How well do first-principles methods describe LiMgAlH6 (P321)?

### Formation energy
| source | value | notes |
|---|---|---|
| r2SCAN meta-GGA | -0.252 eV/atom | calculated |
| HSE06 hybrid DFT | -0.221 eV/atom | calculated |
| r2SCANh | -0.261 eV/atom | calculated |
| r2SCAN+rVV10 | -0.262 eV/atom | calculated |
| expt. | -186.4 kJ/mol, or -0.2147 eV/atom | formation enthalpy |